DFT results

Crystal	Case	Theory	Remark	Result
amorphous Al₂O₃ with 7.2 OH per 100 Å² of surface	reaction [C4H9O3P]H* + HfCl4 → [C4H9O3P]HfCl3* + HCl at a full inhibitor layer of butylphosphonic acid (bound by BuPO3H2 + OH* → PC4H10O3* + H2O; 5.4 per nm²), 1.11 nm² cell, gas at 10 Pa	transition-state theory on r2SCAN+rVV10	not checked against measurements; a product has no bond to the surface, and might desorb; from a constrained structure, not a true saddle; one patch of a glass that a learned potential made; other bonds change too; the reference layer relaxed to a lower form; the slab has a lower form; the top may be a constrained point on the way into the layer; with estimated vibrations	log10 of the net rate per site in s⁻¹ at 150 °C, ignoring competing reactions -5.9; log10 of the net rate per site in s⁻¹ at 250 °C, ignoring competing reactions -4.8; log10 of the net rate per site in s⁻¹ at 350 °C, ignoring competing reactions -4.0
amorphous SiO2 with 4.1 OH per nm²	reaction O-[C4H12NSi]* + MoOF4 → O-MoOF3* + [C4H12NSi]F at a full inhibitor layer of bis(dimethylamino)dimethylsilane (bound by SiMe2(NMe2)2 + H* → SiC4H12N* + C2H7N; 2.1 per nm²), less one molecule per cell,, 1.45 nm² cell, gas at 10 Pa	transition-state theory on r2SCAN+rVV10	not checked against measurements; an unconfirmed saddle; one patch of a glass that a learned potential made; the reference layer relaxed to a lower form; the slab has a lower form; with estimated vibrations	log10 of the net rate per site in s⁻¹ at 250 °C, ignoring competing reactions -5.3; log10 of the net rate per site in s⁻¹ at 400 °C, ignoring competing reactions -4.3; log10 of the net rate per site in s⁻¹ at 550 °C, ignoring competing reactions -3.6
amorphous HfO₂ with 6.7 OH per 100 Å² of surface	reaction O-H* + HfCp(NMe2)3 → O-Hf(C5H5)(NMe2)2* + HNMe2 (HfCp(NMe2)3 = (cyclopentadienyl)tris(dimethylamido)hafnium) at a full inhibitor layer of HCOOH (bound by HCOOH + OH* → CHO2* + H2O; 6.7 per nm²), less one molecule per cell,, 1.19 nm² cell, gas at 10 Pa	transition-state theory on r2SCAN+rVV10	not checked against measurements; a lower path may exist; a surface atom is drawn up, over an unknown barrier; from a constrained structure, not a true saddle; one patch of a glass that a learned potential made; other bonds change too; the top may be a constrained point on the way into the layer; with estimated vibrations	log10 of the net rate per site in s⁻¹ at 150 °C, ignoring competing reactions -20.7; log10 of the net rate per site in s⁻¹ at 250 °C, ignoring competing reactions -18.1; log10 of the net rate per site in s⁻¹ at 350 °C, ignoring competing reactions -16.3
bare (111) face of copper	reaction RuO4 → RuO3* + O* at a full inhibitor layer of pyrrole (bound by pyrrole → C4H4N* + ½ H2; 4.0 per nm²), less one molecule per cell,, 1.48 nm² cell, gas at 10 Pa	transition-state theory on rev-vdW-DF2//r2SCAN+rVV10	not checked against measurements; a structure isn't fully relaxed; the product can fall back, so it assumes a further step that takes 1 s; with estimated vibrations	log10 of the net rate per site in s⁻¹ at 150 °C, ignoring competing reactions -7.3; log10 of the net rate per site in s⁻¹ at 250 °C, ignoring competing reactions -5.8; log10 of the net rate per site in s⁻¹ at 350 °C, ignoring competing reactions -4.7
bare (0001) face of ruthenium	reaction HfCl4 → HfCl3* + Cl* at a full inhibitor layer of hexafluoroacetylacetone (enol) (bound by Hhfac → C5HO2F6* + ½ H2; 2.5 per nm²), less one molecule per cell,, 1.57 nm² cell, gas at 10 Pa	transition-state theory on r2SCAN+rVV10	not checked against measurements; the product can fall back, so it assumes a further step that takes 1 s; with estimated vibrations	log10 of the net rate per site in s⁻¹ at 150 °C, ignoring competing reactions -2.7; log10 of the net rate per site in s⁻¹ at 250 °C, ignoring competing reactions -2.1; log10 of the net rate per site in s⁻¹ at 350 °C, ignoring competing reactions -1.6
β-Si₃N₄(0001) surface terminated with 6.0 OH nm⁻² and 6.0 NH nm⁻²	reaction N-H* + Hf(NMe2)4 → N-Hf(NMe2)3* + HNMe2 (Hf(NMe2)4 = tetrakis(dimethylamido)hafnium) at a full inhibitor layer of bis(dimethylamino)dimethylsilane (bound by SiMe2(NMe2)2 + H* → SiC4H12N* + C2H7N; 2.0 per nm²), less one molecule per cell,, 1.50 nm² cell, gas at 10 Pa	transition-state theory on r2SCAN+rVV10	not checked against measurements; an unconfirmed saddle; other bonds change too; the slab has a lower form; with estimated vibrations	log10 of the net rate per site in s⁻¹ at 150 °C, ignoring competing reactions -11.8; log10 of the net rate per site in s⁻¹ at 250 °C, ignoring competing reactions -10.1; log10 of the net rate per site in s⁻¹ at 350 °C, ignoring competing reactions -8.9
monoclinic ZrO₂(-111), hydroxylated (4.5 bridging OH per nm²)	reaction MoCl5 → MoCl4* + Cl* at a full inhibitor layer of butanethiol (bound by BuSH + OH* → C4H9S* + H2O; 3.0 per nm²), less one molecule per cell,, 1.33 nm² cell, gas at 10 Pa	transition-state theory on HSE06-D3(BJ)//r2SCAN+rVV10	not checked against measurements; from a constrained structure, not a true saddle; the product can fall back, so it assumes a further step that takes 1 s; the true top may be higher; with estimated vibrations	log10 of the net rate per site in s⁻¹ at 250 °C, ignoring competing reactions -0.2; log10 of the net rate per site in s⁻¹ at 400 °C, ignoring competing reactions -0.2; log10 of the net rate per site in s⁻¹ at 550 °C, ignoring competing reactions -0.2
amorphous MoO3 with 4.1 OH per nm² (a model of molybdenum's native oxide)	reaction AcOH → OAc* + H* (by O-H scission; AcOH = acetic acid), 1.46 nm² cell, gas at 10 Pa	transition-state theory on rev-vdW-DF2//r2SCAN+rVV10	this method missed its lab check on sticking probabilities; a lower path may exist; one patch of a glass that a learned potential made; the product can fall back, so it assumes a further step that takes 1 s; with estimated vibrations	log10 of the net rate per site in s⁻¹ at 150 °C, ignoring competing reactions -9.0; log10 of the net rate per site in s⁻¹ at 250 °C, ignoring competing reactions -10.0; log10 of the net rate per site in s⁻¹ at 350 °C, ignoring competing reactions -10.7; log10 of the net rate per site in s⁻¹ at 450 °C, ignoring competing reactions -11.2
bare (110) face of tungsten	reaction aniline → NHPh* + H* (by N-H scission), 1.13 nm² cell, gas at 10 Pa	transition-state theory on rev-vdW-DF2//r2SCAN+rVV10	this method missed its lab check on sticking probabilities; assumes that the H is carried off	log10 of the net rate per site in s⁻¹ at 150 °C, ignoring competing reactions 4.3; log10 of the net rate per site in s⁻¹ at 250 °C, ignoring competing reactions 4.4; log10 of the net rate per site in s⁻¹ at 350 °C, ignoring competing reactions 4.3; log10 of the net rate per site in s⁻¹ at 450 °C, ignoring competing reactions 4.3
bare (100) face of TiN	reaction RuCp2 → C10H9Ru* + H* (by C-H scission, on the surface's metal atoms; RuCp2 = bis(cyclopentadienyl)ruthenium) at a full inhibitor layer of trimethoxy(propyl)silane (bound by Si(nPr)(OMe)3 → SiC5H13O2* + CH3O*; 1.7 per nm²), 1.78 nm² cell, gas at 10 Pa	transition-state theory on rev-vdW-DF2//r2SCAN+rVV10	not checked against measurements; assumes that the H is carried off; no saddle was found; the products lie above the transition state; with estimated vibrations	log10 of the net rate per site in s⁻¹ at 150 °C, ignoring competing reactions -21.2; log10 of the net rate per site in s⁻¹ at 250 °C, ignoring competing reactions -16.9; log10 of the net rate per site in s⁻¹ at 350 °C, ignoring competing reactions -14.0
bare (110) face of molybdenum	reaction MoO2(acac)2 → C10H13MoO6* + H* (by C-H scission; MoO2(acac)2 = bis(acetylacetonato)dioxomolybdenum) at a full inhibitor layer of bis(dimethylamino)dimethylsilane (bound by SiMe2(NMe2)2 → SiC6H17N2* + ½ H2; 2.0 per nm²), less one molecule per cell,, 1.54 nm² cell, gas at 10 Pa	transition-state theory on rev-vdW-DF2//r2SCAN+rVV10	not checked against measurements; assumes that the H is carried off; with estimated vibrations	log10 of the net rate per site in s⁻¹ at 150 °C, ignoring competing reactions 4.1; log10 of the net rate per site in s⁻¹ at 250 °C, ignoring competing reactions 4.1; log10 of the net rate per site in s⁻¹ at 350 °C, ignoring competing reactions 4.1